{"formula": "BaLaBi intermetallic", "sg": "I4/mmm", "case": "neutral lanthanum antisite on the barium site, 30-atom cell", "xc": "DFT-r2SCAN", "average outward displacement of the defect's nearest neighbors [angstrom]": -0.086, "maximum host-atom displacement Δr_max [angstrom]": 0.093}